Calculated properties

According to r2SCAN, the (013) surface of Ca2Ga3 (space group Immm) (remark: perhaps lowered by a distortion) has a surface energy of 0.8 J/m2.